Computed values

intermetallic Sr$_2$MgCu$_6$Zn [C2/m] was studied in r²SCAN, where its ε$_2$ at 0.5 eV excluding the intraband (Drude) term equals 95, its ε$_2$ at 0.75 eV excluding the intraband (Drude) term equals 49, its ε$_2$ at 1 eV excluding the intraband (Drude) term equals 34, its ε$_2$ at 1.25 eV excluding the intraband (Drude) term equals 25, its ε$_2$ at 1.5 eV excluding the intraband (Drude) term equals 21 and its ε$_2$ at 2 eV excluding the intraband (Drude) term equals 11.

NbNi4Al [C2/m] was studied in r²SCAN, where its ε$_2$ at 0.5 eV excluding the intraband (Drude) term equals 55, its ε$_2$ at 0.75 eV excluding the intraband (Drude) term equals 37, its ε$_2$ at 1 eV excluding the intraband (Drude) term equals 31, its ε$_2$ at 1.25 eV excluding the intraband (Drude) term equals 23, its ε$_2$ at 1.5 eV excluding the intraband (Drude) term equals 19 and its ε$_2$ at 2 eV excluding the intraband (Drude) term equals 18.